Simulation summary

CsVTe<sub>3</sub> in C222<sub>1</sub>, orthorhombic
functional: TM
D(E) averaged from about 0.2 eV below to about 0.2 eV above E<sub>F</sub>: 0.281 states/eV per atom

LuAu<sub>2</sub>In<sub>2</sub> in I4/mmm, tetragonal, on the lattice of LaAu2In2
functional: LDA (VWN)
D(E) averaged from about 0.2 eV below to about 0.2 eV above E<sub>F</sub>: 0.477 states/eV per atom

IrNiCu in I4mm, tetragonal, on the lattice of CoNiCu
functional: DFT (r2SCAN)
D(E) averaged from about 0.2 eV below to about 0.2 eV above E<sub>F</sub>: 1.032 states/eV per atom
mean Fermi speed: 3.084 10⁵ m/s

Cr<sub>3</sub>Si in Fm-3m, cubic, +1.6% uniaxial strain along [001]
functional: DFT (r2SCAN)
remark: doubtful
D(E) averaged from about 0.2 eV below to about 0.2 eV above E<sub>F</sub>: 0.661 states/eV per atom
mean Fermi speed: 2.496 10⁵ m/s
spin polarization around the Fermi energy: -99.98 %
largest on-site spin moment: 2.154 μ_B
strain energy: 1.683 meV/atom
applied uniaxial stress (σ > 0 for tension): 2.425 GPa

niobium tungsten titanium silicide NbWTi2Si4 in Pmm2
functional: optB88-vdW
D(E) averaged from about 0.2 eV below to about 0.2 eV above E<sub>F</sub>: 0.554 states/eV per atom

Cu<sub>4</sub>S<sub>3</sub>O in I-42m, tetragonal, at 2.5 GPa
functional: hybrid DFT (HSE06)
D(E) averaged from about 0.2 eV below to about 0.2 eV above E<sub>F</sub>: 0.325 states/eV per atom

HfRuFeAl in F-43m
functional: hybrid DFT (HSE06)
D(E) averaged from about 0.2 eV below to about 0.2 eV above E<sub>F</sub>: 0.641 states/eV per atom
spin polarization around the Fermi energy: -87.13 %
largest on-site spin moment: 1.962 μ_B

SrMnCoP<sub>2</sub> in I-4m2, tetragonal
functional: hybrid DFT (HSE06)
D(E) averaged from about 0.2 eV below to about 0.2 eV above E<sub>F</sub>: 0.295 states/eV per atom

PtSi4C4Sn in P3m1, +1.5% biaxial strain in the (11-20) plane
functional: DFT (r2SCAN)
D(E) averaged from about 0.2 eV below to about 0.2 eV above E<sub>F</sub>: 0.134 states/eV per atom
strain energy: 7.039 meV/atom
mean in-plane stress σ<sub>∥</sub> (positive = tensile): 5.986 GPa

bct In, +1% uniaxial strain along [001]
functional: HISS
D(E) averaged from about 0.2 eV below to about 0.2 eV above E<sub>F</sub>: 0.356 states/eV per atom
mean Fermi speed: 18.31 10⁵ m/s

La<sub>3</sub>In<sub>2</sub> in Immm, orthorhombic, -3.6% biaxial strain in the (010) plane
functional: HSEsol+SOC
D(E) averaged from about 0.2 eV below to about 0.2 eV above E<sub>F</sub>: 0.583 states/eV per atom
strain energy: 21.79 meV/atom
mean in-plane stress σ<sub>∥</sub> (positive = tensile): -3.244 GPa

Sn<sub>2</sub>In<sub>2</sub>Te<sub>5</sub> in P-3m1, trigonal
functional: rVV10
D(E) averaged from about 0.2 eV below to about 0.2 eV above E<sub>F</sub>: 0.303 states/eV per atom
modulus of rigidity (Hill average): 7.37 GPa
isotropic Young's modulus in the Voigt–Reuss–Hill (VRH) scheme: 20.65 GPa
elastic modulus C<sub>11</sub>: 54.78 GPa
elastic modulus C<sub>12</sub>: 28.54 GPa
elastic modulus C<sub>13</sub>: 26.38 GPa

Ti<sub>3</sub>Cu<sub>2</sub> in I4/mmm, tetragonal, at 2 GPa
functional: optPBE-vdW
D(E) averaged from about 0.2 eV below to about 0.2 eV above E<sub>F</sub>: 1.087 states/eV per atom

RuCuAl in Fmmm
functional: DFT-LDA
D(E) averaged from about 0.2 eV below to about 0.2 eV above E<sub>F</sub>: 0.554 states/eV per atom

Cu<sub>5</sub>Au in C2/m, monoclinic, on the lattice of Cu5In
functional: mTASK
D(E) averaged from about 0.2 eV below to about 0.2 eV above E<sub>F</sub>: 0.263 states/eV per atom

ZrTa<sub>2</sub>NbSi<sub>2</sub> in Cm, monoclinic
functional: hybrid DFT (HSE06)
D(E) averaged from about 0.2 eV below to about 0.2 eV above E<sub>F</sub>: 0.475 states/eV per atom

Mg2Pb3 in R-3m
functional: hybrid DFT (HSE06)
D(E) averaged from about 0.2 eV below to about 0.2 eV above E<sub>F</sub>: 0.429 states/eV per atom

Mg2Cu6C in Fm-3m
functional: DFT (r2SCAN)
remark: doubtful
D(E) averaged from about 0.2 eV below to about 0.2 eV above E<sub>F</sub>: 0.321 states/eV per atom

SrAu<sub>2</sub>AgAl<sub>2</sub> in P-3m1, trigonal
functional: r²SCAN+SOC
D(E) averaged from about 0.2 eV below to about 0.2 eV above E<sub>F</sub>: 0.327 states/eV per atom

BaGaSi in Pmmm, orthorhombic
functional: hybrid DFT (HSE06)
D(E) averaged from about 0.2 eV below to about 0.2 eV above E<sub>F</sub>: 0.358 states/eV per atom

MgY<sub>2</sub>Zn in P4/mmm, tetragonal
functional: PBEsol+SOC
D(E) averaged from about 0.2 eV below to about 0.2 eV above E<sub>F</sub>: 1.073 states/eV per atom
mean Fermi speed: 2.045 10⁵ m/s

ZrTiB4 in Immm
functional: MS2
D(E) averaged from about 0.2 eV below to about 0.2 eV above E<sub>F</sub>: 0.116 states/eV per atom

Y<sub>2</sub>ZnGa<sub>3</sub>Al<sub>4</sub> in P-4m2, tetragonal
functional: r²SCAN+SOC
D(E) averaged from about 0.2 eV below to about 0.2 eV above E<sub>F</sub>: 0.391 states/eV per atom

ZrTiPd in I4mm, tetragonal
functional: HISS+SOC
D(E) averaged from about 0.2 eV below to about 0.2 eV above E<sub>F</sub>: 0.619 states/eV per atom
mean Fermi speed: 4.537 10⁵ m/s

FeRhCoSi in F-43m
functional: OFR2
D(E) averaged from about 0.2 eV below to about 0.2 eV above E<sub>F</sub>: 1.104 states/eV per atom
mean Fermi speed: 2.425 10⁵ m/s
spin polarization around the Fermi energy: -67.14 %
largest on-site spin moment: 2.929 μ_B

BaRh<sub>2</sub>Sn in R-3m, rhombohedral, +1.5% uniaxial strain along [0001], other dimensions held
functional: HSE12s
D(E) averaged from about 0.2 eV below to about 0.2 eV above E<sub>F</sub>: 0.330 states/eV per atom
mean Fermi speed: 6.457 10⁵ m/s
strain energy: 1.498 meV/atom
applied uniaxial stress (σ > 0 for tension): 1.212 GPa

MoPtAl2 in P4/mmm
functional: HSEsol+SOC
D(E) averaged from about 0.2 eV below to about 0.2 eV above E<sub>F</sub>: 0.437 states/eV per atom
mean Fermi speed: 3.184 10⁵ m/s

Sr<sub>2</sub>Zn<sub>2</sub>Al in Immm, orthorhombic
functional: optB86b-vdW
D(E) averaged from about 0.2 eV below to about 0.2 eV above E<sub>F</sub>: 0.593 states/eV per atom

B2 RuAl in Pm-3m, cubic, -4.5% uniaxial strain along [111]
functional: DFT (PBEsol)
D(E) averaged from about 0.2 eV below to about 0.2 eV above E<sub>F</sub>: 0.744 states/eV per atom
mean Fermi speed: 5.804 10⁵ m/s
direction-averaged Drude plasma frequency: 8.010 eV
bare in-plane plasma frequency ω<sub>p</sub>,ab: 7.946 eV
Drude ħω_p (c-axis component): 8.136 eV
direction-averaged ρλ: 5.514 10⁻¹⁶ Ω m²

MgMoCu<sub>2</sub> in P4/mmm, tetragonal
functional: hybrid DFT (HSE06)
D(E) averaged from about 0.2 eV below to about 0.2 eV above E<sub>F</sub>: 0.319 states/eV per atom
mean Fermi speed: 8.054 10⁵ m/s

Pd4Cu3 in R3
functional: PBEsol+SOC
D(E) averaged from about 0.2 eV below to about 0.2 eV above E<sub>F</sub>: 0.852 states/eV per atom

TiNi<sub>2</sub>B<sub>2</sub> in I4/mmm, tetragonal
functional: HSE12+SOC
D(E) averaged from about 0.2 eV below to about 0.2 eV above E<sub>F</sub>: 0.342 states/eV per atom